tetragonal LaNiRuSi2 (space group I-4m2, tetragonal) / HSE06 / bulk modulus K 131 GPa
orthorhombic Ba2Sr2O3 (space group Cmm2, orthorhombic) / vdW-DF-C09 / bulk modulus K 45 GPa